crystal	space group	method	heat of formation [eV atom⁻¹]	measured
tetragonal Bi2IrRhTi2	I-42d, no. 122	r2SCAN+D4	-0.58	-
β-lead(II) oxide	-	r²SCAN	-1.24	formation enthalpy = -52.07 kcal/mol (yellow, orthorhombic, 298 K)
tetragonal Cu3BrCl2	I-4m2, no. 119	r2SCAN+rVV10	-0.48	-
KNaSiF6	P4/nmm	r²SCAN	-3.37	-
tetragonal InPt5As	P4/mmm, no. 123	r²SCAN	-0.40	-
orthorhombic Fe2TlS2	Cmmm, no. 65	r2SCAN+rVV10	-0.47	-
trigonal Y2Cs3Br9	P-3m1, no. 164	r2SCAN+rVV10	-2.16	-
monoclinic Ni2WVB2	P21/m, no. 11	GGA-PBE	-0.46	-
triclinic MgH5S3O11F3	P1, no. 1	r2SCAN+rVV10	-1.61	-
Au5Hg2P6	C2/m	r2SCAN+rVV10	-0.12	-
monoclinic LaSeS	C2/m, no. 12	r²SCAN	-2.08	-
Ba3Ti3O6(BO3)2	P-62m	GGA-PBE	-2.94	-
monoclinic ScHg2Br5	C2/m, no. 12	r2SCAN+rVV10	-1.21	-
cubic NiCoAs	F-43m, no. 216	r²SCAN	-0.13	-
tetragonal AuPd5Eu2	P4/mmm, no. 123	r²SCAN	-0.61	-
CuBr2	Pbca	r2SCAN+rVV10	-0.30	CuBr2 (C2/m): formation enthalpy = -139 kJ/mol, or -0.48 eV/atom (298 K)